Relaxed structures from a DFT study of an O vacancy near the interface of SiO2 on Si(110)

They can include metastable forms and reference structures, such as a clean host or a free molecule. Learned potentials proposed many of the starting structures, and made any amorphous part.

A periodic cell (H6O72Si152, charge +2), relaxed in r2SCAN:
230
Lattice="10.8886 0 0 0 11.5491 0 -0.1241 0.8352 31.0585" pbc="T T T"
Si 1.517 4.091 0.496
Si 1.492 0.316 0.581
Si 7.919 2.144 0.6
Si 7.952 6.095 0.621
Si 1.431 7.896 0.633
Si 2.903 2.192 0.73
Si 2.862 6.03 0.679
Si 2.721 9.863 0.676
Si 6.578 0.216 0.763
Si 6.671 4.136 0.819
Si 6.662 8.048 0.829
Si 8.049 9.94 0.76
Si 9.485 2.195 2.415
Si 0.019 4.105 2.397
Si 9.508 6.045 2.435
Si 0.006 0.285 2.467
Si -0.01 7.956 2.522
Si 9.516 9.912 2.59
Si 5.341 0.239 2.728
Si 4.065 6.047 2.696
Si 3.975 9.888 2.673
Si 4.053 2.213 2.754
Si 5.411 4.115 2.762
Si 5.38 7.993 2.764
Si 8.184 2.184 4.434
Si 1.278 4.126 4.443
Si 8.192 6.035 4.446
Si 1.286 0.283 4.48
Si 6.806 0.271 4.55
Si 1.286 7.967 4.51
Si 8.182 9.891 4.541
Si 2.642 2.196 4.59
Si 6.83 4.125 4.59
Si 2.653 6.032 4.553
Si 6.821 7.973 4.591
Si 2.636 9.886 4.572
Si -0.026 0.262 6.444
Si 9.495 2.197 6.407
Si 10.858 4.112 6.412
Si 9.496 6.05 6.421
Si 5.428 0.265 6.466
Si 4.051 2.203 6.479
Si 5.436 4.112 6.486
Si 4.05 6.043 6.463
Si 5.428 7.958 6.491
Si 10.861 7.956 6.465
Si 4.05 9.899 6.467
Si 9.503 9.899 6.48
Si 1.341 0.275 8.376
Si 6.774 0.273 8.397
Si 2.71 2.188 8.406
Si 8.149 2.183 8.354
Si 1.334 4.123 8.356
Si 6.778 4.122 8.412
Si 2.711 6.033 8.398
Si 8.146 6.035 8.362
Si 1.342 7.972 8.393
Si 6.771 7.971 8.424
Si 2.714 9.884 8.41
Si 8.144 9.882 8.403
Si 4.059 2.196 10.336
Si 9.508 2.195 10.286
Si -0.012 4.112 10.298
Si 5.432 4.108 10.343
Si 4.061 6.047 10.335
Si 9.507 6.051 10.292
Si -0.004 7.959 10.333
Si 9.51 9.893 10.324
Si -0.009 11.805 10.315
Si 5.431 11.807 10.334
Si 5.433 7.958 10.363
Si 4.06 9.895 10.353
Si 8.158 2.182 12.221
Si 1.342 4.126 12.238
Si 8.161 6.039 12.225
Si 2.701 2.181 12.257
Si 6.794 4.123 12.261
Si 2.717 6.036 12.266
Si 1.345 7.972 12.281
Si 6.791 7.978 12.296
Si 2.718 9.883 12.297
Si 8.17 9.88 12.259
Si 1.339 11.81 12.256
Si 6.795 11.811 12.252
Si 9.534 2.189 14.127
Si 9.514 6.053 14.149
Si 4.082 2.181 14.159
Si -0.002 4.109 14.175
Si 5.435 4.1 14.189
Si 4.091 6.059 14.186
Si 0 7.959 14.224
Si 5.438 7.973 14.24
Si 9.51 9.883 14.199
Si -0.005 11.801 14.194
Si 5.441 11.808 14.182
Si 4.054 9.897 14.256
Si 1.465 4.102 16.031
Si 8.112 6.032 16.029
Si 2.79 2.152 16.108
Si 8.245 2.192 16.071
Si 6.806 4.087 16.098
Si 2.735 6.049 16.099
Si 8.101 9.884 16.087
Si 1.337 11.844 16.135
Si 6.812 11.85 16.089
Si 1.315 7.96 16.199
Si 6.722 7.971 16.225
Si 2.689 9.888 16.209
Si 9.538 5.933 17.87
Si 9.661 2.333 17.991
Si 0.229 4.185 17.983
Si 9.447 9.951 17.991
Si 5.488 11.782 18.033
Si 4.138 2.163 18.052
Si 5.474 4.091 18.058
Si 4.037 5.956 18.059
Si 10.718 7.955 18.062
Si -0.026 11.817 18.08
Si 5.295 7.919 18.191
Si 4.01 9.967 18.197
H 3.227 2.157 19.235
O 8.588 2.757 19.166
O 8.586 5.513 19.151
O 6.474 11.703 19.342
O 6.378 4.124 19.438
O 1.045 4.331 19.423
O 3.167 5.859 19.448
O 8.56 10.066 19.372
O 0.892 11.616 19.424
O 6.14 7.671 19.593
O 3.151 10.288 19.572
Si 7.964 4.139 19.758
Si 7.469 10.839 20.28
Si 1.952 5.317 20.369
Si 0.322 7.941 20.362
Si 1.801 10.685 20.399
O 1.083 9.299 20.81
O 1.086 6.593 20.851
H 9.874 7.953 20.982
Si 6.125 8.185 21.124
O 6.685 9.702 21.115
O 8.325 4.138 21.3
O 8.145 11.88 21.306
O 2.492 4.57 21.691
O 4.625 8.248 21.743
O 2.015 11.518 21.749
O 6.971 7.19 22.097
O 5.007 4.024 22.377
O 3.132 2.15 22.485
O 6.647 2.029 22.741
Si 3.423 3.734 22.73
Si 7.732 0.843 22.788
Si 8.772 4.611 22.762
O 9.2 6.181 22.828
Si 2.121 1 22.992
O 10.03 3.742 23.251
Si 8.086 7.273 23.289
Si 4.421 8.365 23.348
Si 6.134 3.413 23.391
O 8.395 8.867 23.447
O 0.738 1.7 23.455
O 9.055 1.297 23.567
O 7.429 4.354 23.645
O 7.027 11.183 23.561
O 3.166 9.289 23.718
O 4.075 6.882 23.922
Si 10.237 2.303 23.975
O 5.787 8.951 24.014
Si 7.208 9.726 24.187
O 2.696 11.767 24.288
H 0.34 9.225 24.581
O 0.769 10.082 24.631
O 5.37 3.235 24.824
O 7.776 6.848 24.84
Si 2.371 10.25 24.754
Si 3.824 3.745 25.08
Si 3.532 6.686 25.438
O 1.938 7.012 25.536
O 10.143 2.554 25.578
O 7.573 9.932 25.748
O 3.817 5.166 25.883
O 10.242 7.2 25.879
O 3.103 2.667 26.063
O 9.07 4.906 26.129
Si 8.78 6.496 26.064
O 2.877 9.972 26.273
H 6.538 12.221 26.285
O 4.323 7.75 26.353
Si 9.467 3.458 26.732
Si 0.772 7.066 26.653
Si 6.728 10.861 26.788
O 5.322 10.143 27.035
Si 4.051 9.186 27.056
O 8.134 2.808 27.398
O 8.117 7.068 27.421
O 1.377 1.294 27.529
Si 2.642 2.298 27.56
O 0.867 5.776 27.596
O 1.001 8.316 27.639
O 10.478 3.596 27.995
O 7.479 10.904 28.223
O 9.875 12.041 28.333
O 3.796 1.552 28.437
O 2.202 3.645 28.359
Si 0.827 4.476 28.528
O 9.684 9.436 28.493
O 3.795 8.803 28.618
Si 0.557 12.127 28.711
Si 7.481 3.369 28.765
O 7.458 4.969 28.752
Si 7.427 6.567 28.779
Si 0.361 9.184 28.818
O 5.947 2.907 28.867
O 5.899 7.103 28.873
O 1.119 10.616 28.913
Si 8.936 10.825 28.858
Si 4.783 2.083 29.596
Si 4.735 7.948 29.618
O 0.698 1.342 30.143
O 8.323 2.894 30.088
O 0.625 4.875 30.091
O 8.292 7.042 30.086
O 0.491 8.49 30.279
O 5.479 0.908 30.482
O 3.769 6.944 30.453
O 8.855 10.907 30.475
O 3.944 3.018 30.623
O 5.475 8.975 30.632
H 3.551 10.719 30.603
H 5.567 5.006 30.765

A periodic cell (H6O72Si152), relaxed in r2SCAN:
230
Lattice="10.8886 0 0 0 11.5491 0 -0.1241 0.8352 31.0585" pbc="T T T"
Si 1.512 4.098 0.506
Si 1.484 0.319 0.596
Si 7.906 2.154 0.61
Si 7.941 6.101 0.628
Si 1.424 7.901 0.646
Si 2.886 2.199 0.738
Si 2.848 6.042 0.687
Si 2.708 9.872 0.688
Si 6.577 0.218 0.767
Si 6.665 4.139 0.825
Si 6.658 8.046 0.836
Si 8.034 9.942 0.77
Si 9.479 2.197 2.42
Si 0.006 4.115 2.403
Si 9.502 6.045 2.436
Si -0.01 0.296 2.473
Si 10.863 7.966 2.525
Si 9.509 9.914 2.594
Si 5.332 0.252 2.727
Si 4.058 6.046 2.698
Si 3.974 9.89 2.68
Si 4.046 2.214 2.755
Si 5.396 4.127 2.765
Si 5.365 8.003 2.762
Si 8.172 2.197 4.441
Si 1.272 4.128 4.45
Si 8.177 6.046 4.448
Si 1.279 0.285 4.487
Si 6.802 0.273 4.549
Si 1.281 7.969 4.512
Si 8.168 9.903 4.542
Si 2.627 2.209 4.589
Si 6.825 4.124 4.587
Si 2.637 6.047 4.551
Si 6.815 7.974 4.586
Si 2.621 9.901 4.569
Si 10.848 0.278 6.443
Si 9.489 2.198 6.411
Si 10.842 4.127 6.414
Si 9.488 6.052 6.419
Si 5.415 0.279 6.46
Si 4.045 2.205 6.474
Si 5.422 4.125 6.48
Si 4.044 6.045 6.457
Si 5.415 7.971 6.483
Si 10.847 7.971 6.461
Si 4.045 9.9 6.46
Si 9.497 9.901 6.478
Si 8.13 2.2 8.35
Si 1.338 0.275 8.369
Si 6.766 0.275 8.39
Si 2.696 2.202 8.398
Si 1.329 4.125 8.351
Si 6.769 4.125 8.404
Si 2.699 6.047 8.39
Si 8.128 6.052 8.356
Si 1.339 7.972 8.382
Si 6.764 7.973 8.414
Si 2.702 9.898 8.4
Si 8.127 9.898 8.394
Si 4.051 2.199 10.325
Si 9.501 2.196 10.275
Si -0.029 4.127 10.286
Si 5.415 4.124 10.331
Si 4.054 6.049 10.323
Si 9.499 6.053 10.279
Si -0.017 7.973 10.317
Si 5.418 7.973 10.349
Si 4.055 9.896 10.339
Si 9.505 9.894 10.308
Si -0.024 11.82 10.3
Si 5.415 11.823 10.321
Si 2.683 2.196 12.24
Si 8.144 2.195 12.206
Si 1.331 4.13 12.225
Si 6.787 4.125 12.244
Si 8.149 6.052 12.213
Si 8.158 9.893 12.238
Si 1.331 11.813 12.239
Si 6.789 11.81 12.233
Si 2.701 6.05 12.251
Si 1.337 7.974 12.263
Si 6.785 7.979 12.278
Si 2.703 9.897 12.276
Si 4.075 2.182 14.137
Si 9.526 2.191 14.111
Si 9.506 6.055 14.136
Si -0.018 4.121 14.16
Si 5.42 4.112 14.167
Si 4.082 6.062 14.169
Si -0.014 7.971 14.203
Si 5.423 7.985 14.219
Si 4.046 9.9 14.232
Si 9.501 9.885 14.177
Si -0.02 11.811 14.172
Si 5.428 11.821 14.156
Si 1.458 4.101 16.013
Si 8.1 6.043 16.017
Si 2.777 2.161 16.081
Si 8.23 2.2 16.051
Si 6.8 4.09 16.073
Si 2.72 6.057 16.081
Si 8.085 9.896 16.066
Si 1.329 11.846 16.114
Si 6.799 11.852 16.068
Si 1.308 7.962 16.174
Si 6.712 7.974 16.203
Si 2.676 9.896 16.186
Si 9.529 5.932 17.852
Si 4.129 2.168 18.025
Si 9.652 2.335 17.965
Si 5.465 4.096 18.026
Si 0.215 4.19 17.956
Si 4.029 5.957 18.035
Si 10.704 7.963 18.036
Si 9.435 9.955 17.962
Si 5.471 11.788 18.008
Si -0.041 11.823 18.052
Si 5.278 7.924 18.166
Si 3.998 9.97 18.172
H 3.225 2.176 19.215
O 8.592 2.758 19.163
O 8.586 5.516 19.15
O 6.449 11.702 19.333
O 6.371 4.122 19.413
O 1.03 4.33 19.409
O 3.167 5.851 19.437
O 8.552 10.076 19.355
O 0.87 11.618 19.411
O 6.122 7.67 19.579
O 3.14 10.295 19.557
Si 7.954 4.138 19.733
Si 1.939 5.318 20.341
Si 0.312 7.942 20.326
Si 7.454 10.84 20.254
Si 1.784 10.685 20.372
O 1.081 6.598 20.832
O 1.072 9.298 20.795
H 9.872 7.951 20.966
Si 6.115 8.187 21.103
O 6.684 9.7 21.105
O 8.288 4.134 21.289
O 8.123 11.88 21.295
O 2.469 4.573 21.678
O 4.619 8.254 21.736
O 1.993 11.515 21.735
O 6.955 7.192 22.088
O 4.983 4.02 22.368
O 3.104 2.151 22.478
O 6.619 2.022 22.738
Si 3.396 3.737 22.714
Si 8.745 4.605 22.743
Si 7.708 0.839 22.773
O 9.18 6.173 22.817
Si 2.093 0.995 22.975
O 10.003 3.735 23.236
Si 8.073 7.271 23.275
Si 4.415 8.366 23.338
O 0.709 1.692 23.447
Si 6.11 3.41 23.381
O 8.387 8.864 23.435
O 9.027 1.294 23.562
O 7.406 4.349 23.637
O 7.007 11.177 23.55
O 3.166 9.295 23.712
O 4.058 6.885 23.913
Si 10.21 2.301 23.967
O 5.78 8.943 24.013
Si 7.201 9.722 24.177
O 2.671 11.767 24.274
H 0.341 9.205 24.588
O 0.762 10.066 24.623
Si 2.363 10.249 24.747
O 5.344 3.236 24.814
O 7.768 6.85 24.83
Si 3.797 3.744 25.069
Si 3.512 6.69 25.429
O 1.919 7.019 25.526
O 10.119 2.559 25.569
O 7.577 9.932 25.734
O 3.793 5.168 25.869
O 10.228 7.208 25.878
O 3.081 2.667 26.057
O 9.059 4.911 26.122
Si 8.765 6.501 26.063
O 4.306 7.751 26.342
O 2.872 9.977 26.265
H 6.547 12.218 26.276
Si 9.452 3.463 26.733
Si 0.758 7.071 26.653
Si 6.732 10.857 26.78
O 5.32 10.142 27.001
Si 4.045 9.188 27.051
O 8.121 2.811 27.397
O 8.098 7.073 27.415
O 1.36 1.304 27.53
Si 2.628 2.301 27.562
O 0.853 5.775 27.585
O 0.996 8.319 27.637
O 10.469 3.603 27.987
O 7.476 10.893 28.213
O 2.192 3.657 28.346
O 9.864 12.041 28.337
O 3.786 1.558 28.429
Si 0.816 4.484 28.534
O 9.682 9.438 28.479
O 3.797 8.815 28.61
O 7.44 4.972 28.722
Si 0.546 12.133 28.72
Si 7.462 3.373 28.768
Si 7.411 6.57 28.781
Si 0.358 9.189 28.822
O 5.926 2.913 28.852
O 5.883 7.109 28.862
O 1.115 10.622 28.894
Si 8.929 10.82 28.866
Si 4.77 2.088 29.601
Si 4.728 7.956 29.626
O 0.691 1.346 30.145
O 8.305 2.901 30.083
O 0.619 4.887 30.088
O 8.281 7.034 30.081
O 0.485 8.503 30.278
O 3.752 6.956 30.446
O 5.477 0.918 30.474
O 8.843 10.889 30.474
O 3.919 3.02 30.613
O 5.477 8.984 30.623
H 3.528 10.714 30.605
H 5.567 5.018 30.763

A periodic cell (H6O72Si152, charge +2), relaxed in r2SCAN:
230
Lattice="10.8886 0 0 0 11.5491 0 -0.1241 0.8352 31.0585" pbc="T T T"
Si 1.475 4.05 0.521
Si 1.451 0.262 0.599
Si 7.885 2.091 0.642
Si 7.908 6.058 0.637
Si 1.409 7.842 0.611
Si 2.686 9.821 0.676
Si 6.555 0.168 0.792
Si 2.844 2.153 0.75
Si 6.653 4.082 0.838
Si 2.805 5.972 0.758
Si 6.591 7.986 0.814
Si 7.985 9.871 0.764
Si 9.463 2.159 2.437
Si 10.854 4.084 2.404
Si 9.475 6.023 2.439
Si 10.855 0.256 2.481
Si 10.844 7.937 2.5
Si 9.478 9.876 2.583
Si 5.305 0.215 2.742
Si 4.036 6.014 2.743
Si 3.943 9.859 2.679
Si 4.026 2.181 2.758
Si 5.375 4.094 2.772
Si 5.332 7.973 2.761
Si 1.254 4.114 4.445
Si 1.264 0.269 4.491
Si 8.155 2.18 4.452
Si 8.16 6.037 4.453
Si 1.262 7.957 4.499
Si 8.155 9.889 4.542
Si 6.787 0.257 4.556
Si 2.609 2.195 4.591
Si 6.813 4.111 4.588
Si 2.614 6.032 4.58
Si 6.798 7.965 4.577
Si 2.603 9.886 4.575
Si 9.484 2.202 6.415
Si 10.833 4.131 6.412
Si 9.483 6.059 6.419
Si 5.407 0.284 6.467
Si 10.842 0.283 6.452
Si 4.04 2.213 6.471
Si 5.415 4.132 6.483
Si 4.039 6.053 6.467
Si 5.408 7.979 6.481
Si 10.84 7.977 6.458
Si 4.038 9.906 6.461
Si 9.493 9.907 6.475
Si 1.332 4.151 8.343
Si 1.343 0.3 8.373
Si 6.771 0.301 8.39
Si 2.697 2.229 8.398
Si 8.133 2.224 8.357
Si 6.776 4.153 8.4
Si 2.7 6.072 8.397
Si 8.133 6.079 8.36
Si 1.343 7.998 8.379
Si 6.77 8.002 8.406
Si 2.705 9.922 8.408
Si 8.133 9.924 8.394
Si -0.008 0.315 10.31
Si 5.428 0.315 10.322
Si 4.074 2.245 10.313
Si 9.516 2.24 10.275
Si -0.018 4.172 10.28
Si 5.43 4.171 10.33
Si 4.07 6.099 10.319
Si 9.515 6.101 10.28
Si -0.001 8.018 10.323
Si 5.436 8.019 10.347
Si 4.07 9.94 10.343
Si 9.523 9.941 10.303
Si 2.703 2.262 12.229
Si 8.17 2.253 12.213
Si 1.355 4.2 12.208
Si 6.822 4.19 12.232
Si 2.728 6.116 12.248
Si 8.178 6.118 12.223
Si 8.187 9.954 12.24
Si 1.358 11.876 12.247
Si 6.815 11.873 12.227
Si 1.36 8.044 12.271
Si 6.813 8.046 12.271
Si 2.729 9.961 12.289
Si 4.132 2.27 14.1
Si 9.568 2.269 14.109
Si 0.016 4.2 14.145
Si 9.544 6.142 14.147
Si 5.465 4.203 14.162
Si 4.125 6.154 14.153
Si 0.026 8.053 14.229
Si 5.465 8.08 14.214
Si 4.074 9.981 14.249
Si 9.538 9.976 14.173
Si 0.024 11.89 14.192
Si 5.461 11.892 14.16
Si 1.489 4.207 15.996
Si 6.884 4.201 16.04
Si 8.155 6.183 16.048
Si 6.87 11.968 16.043
Si 2.793 2.244 16.056
Si 8.297 2.303 16.068
Si 2.758 6.149 16.05
Si 8.173 10.001 16.094
Si 1.352 8.058 16.209
Si 6.761 8.106 16.193
Si 2.728 9.985 16.226
Si 1.364 11.918 16.155
Si 4.396 2.262 17.727
Si 0.226 4.335 17.919
Si 9.563 6.086 17.905
Si 9.704 2.452 17.989
Si 5.546 4.246 18.002
Si 4.079 6.084 17.976
Si 9.543 10.07 17.995
Si 5.571 11.832 18.021
Si 10.812 8.089 18.128
Si 0.049 11.966 18.137
Si 5.346 8.031 18.152
Si 4.046 10.081 18.223
O 8.642 2.864 19.189
O 8.655 5.616 19.214
O 6.541 11.768 19.342
O 6.411 4.232 19.408
O 1.036 4.545 19.369
O 3.253 5.967 19.398
O 8.622 10.105 19.364
O 6.212 7.695 19.533
O 0.984 11.851 19.508
O 3.272 10.538 19.633
Si 7.997 4.238 19.758
Si 1.991 5.494 20.274
Si 7.525 10.862 20.256
Si 0.492 8.182 20.436
Si 1.94 10.959 20.469
H 3.733 2.435 20.877
O 1.276 6.808 20.883
O 1.233 9.57 20.917
Si 6.176 8.2 21.061
H 10.083 8.17 21.136
O 6.732 9.719 21.076
O 8.246 4.195 21.329
O 8.207 11.882 21.307
O 2.526 4.582 21.53
O 4.661 8.274 21.642
O 2.252 11.931 21.789
Si 3.612 3.472 21.9
O 6.977 7.189 22.059
O 5.022 4.075 22.384
O 6.611 2.02 22.628
Si 7.703 0.829 22.756
Si 8.75 4.611 22.785
O 9.179 6.173 22.874
Si 2.111 1.076 23.247
O 9.999 3.706 23.24
Si 4.394 8.388 23.234
O 3.075 2.594 23.347
Si 8.053 7.277 23.289
Si 6.147 3.375 23.356
O 8.355 8.872 23.42
O 3.156 9.374 23.515
O 6.934 11.18 23.482
O 8.965 1.303 23.62
O 0.664 1.642 23.573
O 7.416 4.298 23.694
O 3.946 6.923 23.762
Si 10.149 2.3 24.036
O 5.737 8.934 23.987
Si 7.159 9.735 24.138
O 2.741 11.734 24.415
O 5.3 3.062 24.719
H 0.381 9.229 24.735
O 0.864 10.057 24.738
O 7.684 6.842 24.822
Si 2.473 10.148 24.761
Si 3.721 3.268 24.922
O 3.304 4.804 25.055
Si 3.266 6.438 25.141
O 1.725 6.915 25.326
O 10.085 2.568 25.617
O 7.584 9.992 25.667
O 10.112 7.181 25.884
O 3.085 2.394 26.068
O 8.957 4.878 26.128
Si 8.658 6.471 26.077
O 3.159 9.666 26.143
O 4.079 7.144 26.349
H 5.86 11.702 26.487
Si 0.678 7.021 26.576
Si 9.384 3.455 26.781
Si 6.582 10.478 26.855
Si 4.093 8.644 27.009
O 5.577 9.239 27.037
O 8.079 2.736 27.414
O 7.983 7.028 27.424
O 1.277 1.241 27.549
O 0.849 5.739 27.516
O 0.981 8.29 27.517
Si 2.571 2.188 27.607
O 10.415 3.616 28.015
O 2.167 3.622 28.231
O 7.416 10.734 28.207
O 9.791 11.937 28.342
O 3.729 1.482 28.482
Si 0.806 4.469 28.502
O 9.67 9.332 28.457
O 3.703 8.48 28.569
O 7.5 4.885 28.746
Si 0.468 12.049 28.738
O 5.872 2.878 28.846
Si 7.427 3.288 28.799
Si 7.38 6.477 28.816
Si 0.359 9.106 28.768
O 5.825 6.901 28.93
O 1.085 10.553 28.857
Si 8.878 10.691 28.857
Si 4.731 2.055 29.63
Si 4.679 7.773 29.668
O 8.256 2.788 30.106
O 0.668 4.873 30.055
O 8.256 6.992 30.088
O 0.628 1.268 30.153
O 0.535 8.4 30.208
O 5.448 0.895 30.5
O 3.744 6.802 30.548
O 8.791 10.767 30.462
O 3.863 3.002 30.608
O 5.417 8.885 30.582
H 3.511 10.673 30.596
H 5.568 4.932 30.768

A periodic cell (H6O72Si152), relaxed in HSE06:
230
Lattice="10.8886 0 0 0 11.5491 0 -0.1241 0.8352 31.0585" pbc="T T T"
Si 1.518 4.09 0.526
Si 1.496 0.313 0.633
Si 7.91 2.156 0.643
Si 2.852 6.038 0.705
Si 7.943 6.1 0.65
Si 1.431 7.898 0.673
Si 2.716 9.866 0.728
Si 6.576 0.224 0.795
Si 2.894 2.196 0.768
Si 8.026 9.944 0.789
Si 6.67 4.139 0.857
Si 6.657 8.042 0.857
Si 9.485 2.195 2.447
Si 0.009 4.113 2.421
Si -0.007 0.293 2.498
Si 9.506 6.042 2.455
Si 10.865 7.963 2.545
Si 9.512 9.911 2.606
Si 4.062 6.041 2.717
Si 3.981 9.886 2.713
Si 5.335 0.249 2.755
Si 4.056 2.213 2.781
Si 5.402 4.126 2.793
Si 5.368 7.998 2.784
Si 1.284 0.281 4.505
Si 8.177 2.194 4.462
Si 1.275 4.125 4.464
Si 8.183 6.042 4.465
Si 1.284 7.966 4.528
Si 6.81 0.269 4.569
Si 2.63 2.207 4.605
Si 6.832 4.121 4.609
Si 2.64 6.043 4.566
Si 6.821 7.969 4.602
Si 2.624 9.897 4.593
Si 8.173 9.898 4.555
Si 9.496 2.194 6.425
Si 10.847 4.123 6.425
Si 9.495 6.048 6.431
Si 5.419 0.275 6.473
Si 10.852 0.274 6.457
Si 4.05 2.201 6.485
Si 5.426 4.122 6.494
Si 4.05 6.041 6.467
Si 5.419 7.967 6.494
Si 10.851 7.967 6.473
Si 4.051 9.896 6.476
Si 9.503 9.896 6.488
Si 1.344 0.27 8.377
Si 6.772 0.272 8.399
Si 2.701 2.198 8.404
Si 8.135 2.196 8.358
Si 1.336 4.121 8.357
Si 6.775 4.121 8.413
Si 2.704 6.043 8.397
Si 8.133 6.048 8.362
Si 1.346 7.968 8.389
Si 6.77 7.969 8.421
Si 2.707 9.894 8.41
Si 8.131 9.894 8.4
Si 4.058 2.195 10.327
Si 9.507 2.193 10.278
Si -0.023 4.123 10.288
Si 5.42 4.121 10.334
Si 4.061 6.045 10.326
Si 9.507 6.05 10.28
Si -0.012 7.969 10.319
Si 4.063 9.892 10.344
Si 9.511 9.89 10.309
Si -0.019 11.816 10.302
Si 5.42 11.819 10.324
Si 5.423 7.969 10.354
Si 2.687 2.193 12.236
Si 8.149 2.192 12.204
Si 1.338 4.127 12.222
Si 6.794 4.123 12.241
Si 2.706 6.047 12.249
Si 8.155 6.049 12.209
Si 8.164 9.889 12.237
Si 1.338 11.808 12.235
Si 6.797 11.807 12.232
Si 1.345 7.972 12.26
Si 6.792 7.976 12.278
Si 2.709 9.894 12.276
Si 4.083 2.179 14.124
Si 9.536 2.188 14.102
Si 9.514 6.054 14.126
Si -0.011 4.119 14.154
Si 5.425 4.11 14.157
Si 4.089 6.061 14.163
Si -0.007 7.969 14.196
Si 5.43 7.983 14.216
Si 4.054 9.897 14.227
Si 9.508 9.881 14.171
Si -0.014 11.808 14.163
Si 5.434 11.818 14.15
Si 8.239 2.199 16.038
Si 1.471 4.099 15.999
Si 8.105 6.043 16.001
Si 2.787 2.158 16.066
Si 6.812 4.088 16.052
Si 2.727 6.056 16.073
Si 8.09 9.893 16.055
Si 1.34 11.844 16.097
Si 6.809 11.85 16.056
Si 1.313 7.96 16.165
Si 6.717 7.971 16.199
Si 2.68 9.892 16.174
Si 9.537 5.928 17.831
Si 9.667 2.337 17.945
Si 0.227 4.192 17.94
Si 9.442 9.961 17.949
Si 4.145 2.166 18.001
Si 5.481 4.09 18
Si 4.042 5.946 18.022
Si 10.702 7.962 18.02
Si -0.029 11.824 18.031
Si 5.478 11.782 17.994
Si 5.278 7.922 18.162
Si 3.999 9.971 18.159
O 8.617 2.755 19.147
O 8.597 5.505 19.124
H 3.244 2.181 19.19
O 8.567 10.097 19.343
O 6.446 11.687 19.321
O 6.39 4.107 19.381
O 1.037 4.332 19.392
O 3.189 5.818 19.424
O 0.878 11.625 19.39
O 3.143 10.308 19.54
O 6.11 7.672 19.579
Si 7.969 4.131 19.71
Si 7.46 10.841 20.243
Si 1.952 5.311 20.325
Si 0.327 7.94 20.304
Si 1.786 10.692 20.353
O 1.111 6.605 20.799
O 1.079 9.301 20.759
H 9.896 7.938 20.961
Si 6.125 8.185 21.102
O 6.704 9.691 21.09
O 8.294 4.134 21.265
O 8.111 11.884 21.289
O 2.462 4.574 21.674
O 4.636 8.26 21.746
O 1.971 11.511 21.724
O 6.963 7.194 22.088
O 4.963 3.991 22.357
O 3.061 2.149 22.467
O 6.609 2.006 22.747
Si 3.377 3.724 22.707
Si 8.73 4.595 22.726
Si 7.696 0.825 22.772
O 9.173 6.158 22.812
Si 2.064 0.987 22.966
O 9.972 3.714 23.235
Si 8.076 7.26 23.28
Si 4.429 8.367 23.345
O 0.68 1.674 23.448
Si 6.093 3.398 23.37
O 8.397 8.85 23.44
O 7 11.155 23.535
O 9.008 1.275 23.572
O 7.381 4.35 23.603
O 3.197 9.316 23.715
O 4.04 6.896 23.917
Si 10.185 2.287 23.972
O 5.8 8.919 24.024
Si 7.212 9.71 24.175
O 2.656 11.771 24.265
H 0.389 9.172 24.581
O 0.788 10.039 24.638
O 5.336 3.235 24.806
O 7.785 6.839 24.837
Si 2.384 10.253 24.752
Si 3.791 3.737 25.063
Si 3.503 6.69 25.432
O 10.097 2.553 25.572
O 1.913 7.016 25.551
O 7.595 9.941 25.724
O 3.785 5.165 25.85
O 10.23 7.188 25.912
O 3.084 2.67 26.065
O 9.046 4.9 26.137
Si 8.764 6.489 26.081
O 4.303 7.74 26.348
O 2.91 9.986 26.264
H 6.533 12.209 26.266
Si 9.453 3.459 26.747
Si 0.76 7.073 26.683
Si 6.748 10.854 26.774
O 5.354 10.113 27.013
Si 4.067 9.18 27.056
O 8.137 2.809 27.438
O 8.091 7.06 27.43
O 1.386 1.303 27.568
Si 2.646 2.31 27.575
O 0.869 5.793 27.63
O 0.993 8.329 27.654
O 10.491 3.612 27.979
O 7.508 10.911 28.195
O 2.206 3.666 28.348
O 3.814 1.581 28.437
O 9.891 12.042 28.373
Si 0.83 4.484 28.549
O 9.695 9.446 28.515
O 3.819 8.809 28.614
Si 7.48 3.375 28.806
O 7.455 4.971 28.753
Si 7.414 6.565 28.803
Si 0.369 9.194 28.848
Si 0.571 12.13 28.753
O 5.946 2.92 28.897
O 5.886 7.095 28.887
O 1.133 10.62 28.921
Si 8.941 10.829 28.882
Si 4.779 2.099 29.627
Si 4.734 7.95 29.642
O 8.318 2.911 30.123
O 0.634 4.863 30.108
O 8.278 7.031 30.104
O 0.715 1.332 30.181
O 0.502 8.509 30.302
O 5.476 0.929 30.506
O 3.75 6.963 30.463
O 8.813 10.897 30.485
O 3.914 3.019 30.635
O 5.484 8.971 30.642
H 3.539 10.708 30.649
H 5.57 5.015 30.798
